First-principles data

| crystal | symmetry | case | theory | result |
|---|---|---|---|---|
| Ti₆V₇ intermetallic | R3̄m, #166 | - | r2SCAN | near-Fermi-level density of states (DOS, window half-width ≈ 0.4 eV) 1.810 states/eV per atom |
| TaPt₁₂In₃ intermetallic | P4/mmm, #123 | - | r2SCAN | near-Fermi-level density of states (DOS, window half-width ≈ 0.4 eV) 0.486 states/eV per atom |
| yttrium scandium gallium nitride (Y₂ScGaN) | P4/mmm, #123 | neutral Ga-on-N antisite, cell size N_atoms = 30 | r2SCAN+D3(BJ) | near-Fermi-level density of states (DOS, window half-width ≈ 0.4 eV) 0.495 states/eV per atom |
| Ti₃Co₄Ag intermetallic | C2/m, #12 | - | HSE06 | near-Fermi-level density of states (DOS, window half-width ≈ 0.4 eV) 0.469 states/eV per atom |
| Fe₅Pt₄Pd intermetallic | C2/m, #12 | neutral Pd-on-Pt antisite (next to 8 Fe and 4 Pt), cell size N_atoms = 30 | r2SCAN | near-Fermi-level density of states (DOS, window half-width ≈ 0.4 eV) 0.595 states/eV per atom; spin polarization near the Fermi level -50.59 %; net spin magnetic moment per cell 52.23 μ_B; largest on-site spin moment 3.204 μ_B |
| molybdenum iridium silicide (MoIrSi) | Pnma, #62 | - | OFR2 | near-Fermi-level density of states (DOS, window half-width ≈ 0.4 eV) 0.700 states/eV per atom |
| Mg₃YZn₃ intermetallic | P6₃/m, #176 | neutral Mg-on-Y antisite, cell size N_atoms = 28 | WC | near-Fermi-level density of states (DOS, window half-width ≈ 0.4 eV) 0.425 states/eV per atom |
| Sr₅Ga₉ intermetallic | R3̄m, #166 | Y dopant on a Sr site (16-fold site), site fraction 1/10 | vdW-DF-C09 | near-Fermi-level density of states (DOS, window half-width ≈ 0.4 eV) 0.394 states/eV per atom |
| hafnium nickel silicide (Hf₃Ni₄Si₂) | P31m, #157 | - | SCAN | near-Fermi-level density of states (DOS, window half-width ≈ 0.4 eV) 0.703 states/eV per atom |
| TiTa₂Mo intermetallic | Immm, #71 | Zr dopant on a Ta site, site fraction 1/18 | r2SCAN+rVV10 | near-Fermi-level density of states (DOS, window half-width ≈ 0.4 eV) 1.107 states/eV per atom |
| Al₃ScCu₄Sr₄N₄ | I4mm, #107 | - | BLYP | near-Fermi-level density of states (DOS, window half-width ≈ 0.4 eV) 0.269 states/eV per atom |
| Sc₈P₃Te₃S | R3̄m, #166 | neutral Te-on-Sc antisite (5-fold site), cell size N_atoms = 30 | HISS | near-Fermi-level density of states (DOS, window half-width ≈ 0.4 eV) 0.333 states/eV per atom |
| molybdenum rhenium tin sulfide (Mo₂ReSnS₈) | Cm, #8 | vanadium dopant on a Mo site, site fraction 1/4 | r2SCAN | near-Fermi-level density of states (DOS, window half-width ≈ 0.4 eV) 0.194 states/eV per atom |
| Ti₆C₃N₂ | C2/m, #12 | Cl dopant on a C site (site 1 of 2), site fraction 1/9 | SOGGA | near-Fermi-level density of states (DOS, window half-width ≈ 0.4 eV) 0.361 states/eV per atom |
| Hf2Nb2Ti3C7 | R-3m | B substituting for C (next to 3 Hf and 3 Nb), 4.76% B | r2SCAN+SOC | near-Fermi-level density of states (DOS, window half-width ≈ 0.4 eV) 0.206 states/eV per atom |
| TiRu6Si5 | C2/m | neutral Ru vacancy (next to 6 Ru, 7 Si and 1 Ti), 36-atom cell | r2SCAN+SOC | near-Fermi-level density of states (DOS, window half-width ≈ 0.4 eV) 0.194 states/eV per atom |
| hafnium niobium nitride (HfNbN₂) | P6̄m2, #187 | - | r2SCAN+SOC | near-Fermi-level density of states (DOS, window half-width ≈ 0.4 eV) 0.286 states/eV per atom |
| TiAl5 | Cmmm | neutral Al vacancy (site 1 of 3), 36-atom cell | LDA | near-Fermi-level density of states (DOS, window half-width ≈ 0.4 eV) 0.572 states/eV per atom |
| Y₈GeP₃Te₄ | R3̄m, #166 | I dopant on a Te site (site 1 of 2), site fraction 1/8 | LDA | near-Fermi-level density of states (DOS, window half-width ≈ 0.4 eV) 0.354 states/eV per atom |
| A15 Nb₃Ge | - | Sc dopant on a Ge site, site fraction 1/8 | optB88-vdW | near-Fermi-level density of states (DOS, window half-width ≈ 0.4 eV) 1.024 states/eV per atom |
| β1-Cu3Al | Fm-3m | Bi substituting for Al, 1 in 8 | r2SCAN | near-Fermi-level density of states (DOS, window half-width ≈ 0.4 eV) 0.268 states/eV per atom |
| hafnium nickel silicide (HfNi₂Si₂) | I4/mmm, #139 | In dopant on a Si site, site fraction 1/10 | r2SCAN | near-Fermi-level density of states (DOS, window half-width ≈ 0.4 eV) 0.549 states/eV per atom |
| titanium carbide (Ti₂C) | Fd3̄m, #227 | - | r2SCAN+rVV10 | near-Fermi-level density of states (DOS, window half-width ≈ 0.4 eV) 0.494 states/eV per atom |
| β-Mn-type Al₂Mo₃C | - | W dopant on a Mo site, site fraction 1/12 | PBEsol | near-Fermi-level density of states (DOS, window half-width ≈ 0.4 eV) 0.657 states/eV per atom |
| PrNi4Cd | F-43m | - | PBEsol | near-Fermi-level density of states (DOS, window half-width ≈ 0.4 eV) 1.744 states/eV per atom; spin polarization near the Fermi level 69.21 %; largest on-site spin moment 1.636 μ_B |
| NiAl₆ intermetallic | R3̄, #148 | neutral Al vacancy, cell size N_atoms = 63 | PBEsol | near-Fermi-level density of states (DOS, window half-width ≈ 0.4 eV) 0.385 states/eV per atom |
| NbZrSe₂Te₂ | P2/m, #10 | neutral Se vacancy, cell size N_atoms = 24 | r2SCAN+D3(BJ) | near-Fermi-level density of states (DOS, window half-width ≈ 0.4 eV) 0.447 states/eV per atom |
| scandium zirconium oxide (Sc₂ZrO) | Cmmm, #65 | - | SCAN+rVV10 | near-Fermi-level density of states (DOS, window half-width ≈ 0.4 eV) 0.848 states/eV per atom |
| Ta2WO6 | C2/m | - | r2SCAN+D3(BJ)-ATM | near-Fermi-level density of states (DOS, window half-width ≈ 0.4 eV) 0.473 states/eV per atom |
| SrMgCu2 | P63/mmc | neutral Cu-on-Mg antisite, 32-atom cell | r2SCAN+SOC | near-Fermi-level density of states (DOS, window half-width ≈ 0.4 eV) 0.439 states/eV per atom |
| barium tantalum oxide (Ba₃Ta₂O₇) | I4/mmm, #139 | Nb dopant on a Ta site, dopant: Nb, 12.5% | r2SCAN | near-Fermi-level density of states (DOS, window half-width ≈ 0.4 eV) 0.252 states/eV per atom |
| vanadium nickel silicide (VNi₂Si₃) | P4̄m2, #115 | - | LDA | near-Fermi-level density of states (DOS, window half-width ≈ 0.4 eV) 0.663 states/eV per atom |